First-principles data

NiSnSb (P21/c) / r2SCAN / bulk modulus B 80 GPa